Calculated properties

| Compound | Case | Method | Remark | Final-state (screening) part of the Zn 2p3/2 shift (relative to the substrate's own line) [eV] |
|---|---|---|---|---|
| hydroxylated w-ZnO(0001) with a bridging OH coverage of 5.6 nm⁻² | surface Zn atom (bonded to 4 O; 1.2 Å below the adsorbate-free surface's top heavy atom) beside intact adsorbed pyridine, adsorption density 0.92 nm⁻² | r²SCAN ΔSCF on r²SCAN+rVV10 geometries | the slab has an unscreened polarization field; a bond of the surface opens | 0.26 |